Calculations on a thin (0001)-oriented layer of Bi2Mg3 (~14 Å thick) with HSE06 yield a calculated minimum direct band gap of 0.771 eV. With HISS, we obtain for the (010) surface of Ba2ZnAsSb (space group P21/m) (11.5 Å film) a calculated minimum direct band gap of 1.349 eV. Calculations on the (11-20) surface of InBi (space group P63mc) (4.7 Å film) with WC yield a calculated minimum direct band gap of 1.256 eV. With PBEsol, we obtain for a tetragonal KRb4F5(110) slab (space group I4/m) (12.4 Å thick film) a calculated minimum direct band gap of 4.788 eV.